Q: What does DFT-r2SCAN give for Sr2MgAu4Al3 [P-4m2]?
A: The nearest neighbours (Au–Al) is 2.56 Å, the nearest neighbours (Mg–Au) is 2.69 Å and the nearest neighbours (Sr–Au) is 3.42 Å.